Calculated properties

formula; case; method; remark; ¹⁷O QCC (C_Q) [MHz]
amorphous InGaZnO4 (cooled at 270 K/ps); O atom (bonded to 1 In and 2 Ga at 1.84 to 2.13 Å), defect-free, quenched sample 3; LAK on r2SCAN geometries; "such values missed their lab check; a learned potential made the glass"; 5.38